Calculated properties

- tetragonal In$_{6}$AlAs$_{7}$ [#119], Vac$_{\mathrm{As}}$[0] (site 2 of 4), calculated in a cell of 28 atoms: HSE06+D4 calculated occupied-unoccupied gap 0.000 eV
- monoclinic HfZrSe$_{4}$ [#11], 2D slab, layer number N = 1: LDA E$_{vac}$ − E$_{CBM}$ 5.34 eV
- hexagonal WN (tungsten mononitride) [#186], (10$\bar{1}$0) facet, thickness t = 10.0 Å: PBEsol density of electronic states g(E) within roughly 0.4 eV on either side of the Fermi level 0.602 states/eV per atom
- orthorhombic AlNbO$_{4}$ (aluminum niobate) [#60], (010) facet, thickness t = 5.6 Å: revPBE VBM depth below vacuum 7.20 eV